Computed values

Calculations on YKSeS [#12] with r2SCAN+D3(BJ) yield a hole mass (harmonic mean over directions) of 0.537 m_e.
Calculations on Be2Si2As3P [#5] with r²SCAN yield a hole mass (harmonic mean over directions) of 0.248 m_e, a highest zone-centre vibration of the computed cell of 568.3 cm⁻¹ and an energy of mixing from BeSiP2 and BeSiAs2 in the I-42d structure of 3.889 meV/atom.
Calculations on GaBaAs [#156] with mTASK yield a hole mass (harmonic mean over directions) of 0.335 m_e.
With r²SCAN, we obtain for SnSrSe2 [#166] a hole mass (harmonic mean over directions) of 0.337 m_e.
With DFT-LDA, we obtain for K3SbS3 [#160] a hole mass (harmonic mean over directions) of 1.367 m_e.
Calculations on B6Sb5P [#157] with r2SCAN+D3(BJ) yield a hole mass (harmonic mean over directions) of 0.291 m_e, a highest zone-centre vibration of the computed cell of 699.0 cm⁻¹ and an energy of mixing from BP and BSb in the P63mc structure of 36.16 meV/atom.
With OFR2, we obtain for CaGa2SiPN3 [Cm] (remark: doubtful) a hole mass (harmonic mean over directions) of 0.772 m_e.
With r²SCAN, we obtain for CaMg2H6 [P4/mmm] a hole mass (harmonic mean over directions) of 0.614 m_e.
With vdW-DF3-opt1, we obtain for BaSiF6 [R-3] a hole mass (harmonic mean over directions) of 2.886 m_e.
Calculations on Mg2GeS4 [#227] with TASK yield a hole mass (harmonic mean over directions) of 0.527 m_e.
With r2SCAN+D3(BJ)-ATM, we obtain for Rb6OTe2 [#164] (remark: doubtful) a hole mass (harmonic mean over directions) of 5.161 m_e.
With r²SCAN, we obtain for Sc2B2AlN5 [R3m] a hole mass (harmonic mean over directions) of 0.505 m_e.
With r²SCAN, we obtain for Ag2TiSeTe2 [Cmc21] a hole mass (harmonic mean over directions) of 0.490 m_e.
With revTPSS, we obtain for Ag2SrSe2 [#164] a hole mass (harmonic mean over directions) of 0.234 m_e.
With HLE17, we obtain for In2Al3P2As3 [R3m] a hole mass (harmonic mean over directions) of 0.285 m_e.
With DFT-LDA, we obtain for WSnBaO6 [#149] a hole mass (harmonic mean over directions) of 1.936 m_e, a shear modulus (Hill average) of 35.37 GPa, a Young's modulus (Hill average) of 94.17 GPa, an elastic constant C11 of 201.6 GPa and an elastic constant C12 of 115.7 GPa.
Calculations on Ga3In2AgS4Se4 [#3] with r2SCAN+D3(BJ)-ATM yield a hole mass (harmonic mean over directions) of 0.828 m_e and an energy of mixing from AgIn5S4Se4 and AgGa5S4Se4 in the P-42m structure of 9.877 meV/atom.
With GAM, we obtain for Sr2BaLi3P3 [#155] (remark: doubtful) a hole mass (harmonic mean over directions) of 0.705 m_e.
With rVV10, we obtain for Al2RaBr6 [#146] (remark: doubtful) a hole mass (harmonic mean over directions) of 2.274 m_e.
With r²SCAN, we obtain for AuAg3CsRbAs2 [#8] a hole mass (harmonic mean over directions) of 0.367 m_e.
Calculations on SnLi2GeSe4 [#8] with r²SCAN (remark: doubtful) yield a hole mass (harmonic mean over directions) of 0.495 m_e.
Calculations on Mo2InKO8 [#164] with GGA-PBEsol (remark: doubtful) yield a hole mass (harmonic mean over directions) of 2.877 m_e.
With SOGGA, we obtain for BiCdCsBr6 [#149] (remark: doubtful) a hole mass (harmonic mean over directions) of 6.547 m_e.
With TASK, we obtain for AgNaSe [#216] a hole mass (harmonic mean over directions) of 0.384 m_e.
With rMS-RPBEl, we obtain for Pb3CaF8 [#221] a hole mass (harmonic mean over directions) of 2.572 m_e and an energy of mixing from CaF2 and PbF2 in the Fm-3m structure of 9.742 meV/atom.
With r2SCAN+rVV10, we obtain for Ca4AsSe2Cl [#139] (remark: doubtful) a hole mass (harmonic mean over directions) of 0.650 m_e.
With GGA-PBEsol, we obtain for Ca4PBr5 [C2/m] (remark: doubtful) a hole mass (harmonic mean over directions) of 0.788 m_e.
Calculations on ordered Ge0.5Si0.5S2 [#82] with GGA-PBEsol (remark: doubtful) yield a hole mass (harmonic mean over directions) of 1.104 m_e.
Calculations on In2CaBaAsP [#12] with r2SCAN+SOC yield a hole mass (harmonic mean over directions) of 0.355 m_e.
With GGA-PBEsol, we obtain for Mo2GaInO8 [#164] (remark: doubtful) a hole mass (harmonic mean over directions) of 1.940 m_e.
With r2SCAN+D3(BJ), we obtain for RaNa2SiS4 [#121] a hole mass (harmonic mean over directions) of 1.330 m_e.
Calculations on Be3CdSTe3 [#160] with MS0 yield a hole mass (harmonic mean over directions) of 0.345 m_e.